When FeCo3N in R-3m is calculated with DFT-r2SCAN, the mean atomic volume is 10.3 Å^3/atom.
When trigonal Bi₂Hg in P3̄m1 is calculated with r2SCAN+D3(BJ)+SOC, the calculated energy gap is 0.00 eV.
We ran DFT (LDA) on tetragonal MoTa₂ in I4/mmm and found that its near-Fermi-level density of states (DOS, window half-width ≈ 0.2 eV) is 0.944 states/eV per atom and its mean carrier speed at the Fermi energy is 4.930 10⁵ m/s.
When a neutral Al vacancy (site 3 of 4) in ScAlN2 in Pm (32-atom cell) is calculated with DFT-PBEsol (remark: doubtful: the cell, or its vacuum, may be too small for this result), the calculated largest energy gap near the Fermi level is 1.554 eV and the calculated E_gap (HOMO-LUMO) is 0.419 eV.
We ran DFT-PBEsol on a vanadium substitutional on Mo in hexagonal AlMoNbC in P6₃mc (on 1 of 8 sublattice sites) and found that its ΔE_sub is -0.67 eV.
When the (110) surface of tetragonal AlAgYLa in P4mm (10.1 Å thick layer) is calculated with r2SCAN+SOC, the electron work function is 3.09 eV.
When O(N) (site 3 of 3) in orthorhombic TaAlMg₂N₄ in Pmn2₁ (on 1 of 16 sublattice sites) is calculated with DFT-PBEsol, the net magnetic moment of the simulation cell (spin only) is 1 Bohr magnetons and the highest spin moment of any atom is 0.146 Bohr magnetons.
We ran DFT-PBEsol on Ag2In2GeO6 in C2/m and found that its ΔEf is -1.19 eV atom⁻¹.
When monoclinic VNbTa₃ in C2/m is calculated with rev-vdW-DF2, the near-Fermi-level density of states (DOS, window half-width ≈ 0.2 eV) is 1.460 states/eV per atom.
We ran DFT-r2SCAN on V(Al)× in monoclinic AlGa₂P₃ in Cc (vs. pure elements, 48 atoms/cell) and found that its formation energy is 5.27 eV.
We ran vdW-DF-cx on Ge(Si)× in monoclinic ordered Ge₀.₇₅Si₀.₂₅ in P2₁/m (germanium-rich, 32 atoms/cell) (remark: doubtful: it includes the strain energy of another functional's geometry) and found that its formation energy is 0.19 eV.
When orthorhombic Ag₂CoSc₆ in Amm2 is calculated with DFT-PBEsol, the near-Fermi-level density of states (DOS, window half-width ≈ 0.4 eV) is 1.380 states/eV per atom.
When triclinic SnTiZr₂S₂Se₆ in P1 is calculated with rVV10, the near-Fermi-level density of states (DOS, window half-width ≈ 0.4 eV) is 0.230 states/eV per atom and the mixing enthalpy with respect to Cm ZrSnSSe₃ and Cm ZrTiSSe₃ is 4.285 meV per atom.
We ran PET-OMat-S (machine-learned potential) on V(Tl)× (4-fold site) in orthorhombic SnTl₂O₃ in Pnma (vs. pure elements, 48 atoms/cell) and found that its formation energy is 1.02 eV.
We ran DFT-PBEsol on hexagonal AlV₃Nb₂ in P6₃/mmc and found that its lowest q = 0 optical phonon frequency ν_opt (minus sign if imaginary) is 100.2 cm⁻¹.
When the (100) surface of tetragonal Cu₂PtCo in I4/mmm (7.3 Å thick layer) is calculated with DFT-PBEsol, the near-Fermi-level density of states (DOS, window half-width ≈ 0.2 eV) is 1.253 states/eV per atom, the spin polarization near the Fermi level is -73.14 % and the highest spin moment of any atom is 1.825 Bohr magnetons.